Calculated properties

| Crystal | Case | Method | Remark | Result |
|---|---|---|---|---|
| near-interface Si vacancy in SiO2/Si0.75Ge0.25(110) with the Si0.75Ge0.25 strained to match Si | d_int = 8.7 Å in Si0.75Ge0.25 (interface #1), 1NN shell: 3 Ge, 1 Si | HSE06 | one site in one model; one charge is only metastable; not converged with the cell's size; this method missed its lab check | defect level above the Si0.75Ge0.25 VBM for a change of charge from +2 to +1 with atoms frozen in the initial-state geometry -0.15 eV; ionic relaxation energy in charge state +1 after a vertical transition from charge state +2 0.15 eV; defect level above the Si0.75Ge0.25 VBM for a change of charge from +1 to +2 with atoms frozen in the initial-state geometry -0.46 eV; ionic relaxation energy in charge state +2 after a vertical transition from charge state +1 0.16 eV; configuration-coordinate difference ΔQ between the +2 and +1 charge states 4.9 amu^½ Å |
| interstitial H near the interface of pseudomorphic Si on Si0.75Ge0.25(001) | 4.1 Å deep in the Si from interface 1, bonds to 2 Si at charge +1 vs. 1 Si at charge -1 | HSE06 | one site in one model; a metastable level; this method missed its lab check; includes rebonding | defect level above the Si0.75Ge0.25 VBM for a change of charge from -1 to 0 with atoms frozen in the initial-state geometry 0.11 eV; ionic relaxation energy in charge state 0 after a vertical transition from charge state -1 0.37 eV; configuration-coordinate difference ΔQ between the 0 and -1 charge states 5.1 amu^½ Å |